Simulation summary

Task: estimate the r²SCAN+rVV10 result for CrAuBaTe₃ (space group P2₁/m).
Answer: Neel temperature 104 K, mean field temperature 335 K, Curie Weiss temperature 299 K, magnon bandwidth 90 meV and fastest magnon speed 7.1 km/s

Q: What does r²SCAN+U give for AgNiS₂O₈ (space group C2/m)?
A: The Neel temperature is 51 K, the mean field temperature is 95 K, the Curie Weiss temperature is -130 K, the magnon bandwidth is 80 meV and the fastest magnon speed is 18 km/s.

Q: What does r2SCAN give for VCuS₂ (space group P6₃/mmc) (remark: With all its spins parallel, the crystal lies 31 meV per spin above this order in r2SCAN, which is far less than in the model. So its spins don't follow the model, and none of these values can be relied on)?
A: The Neel temperature is 123 K, the mean field temperature is 425 K, the Curie Weiss temperature is -1480 K, the magnon bandwidth is 535 meV and the fastest magnon speed is 240 km/s.

Q: What does r²SCAN+U+rVV10 give for NaTl3Mn2Cl8 (space group P-3m1)?
A: The Neel temperature is 0.90 K, the mean field temperature is 2.6 K, the Curie Weiss temperature is -7.3 K and the magnon bandwidth is 0.45 meV.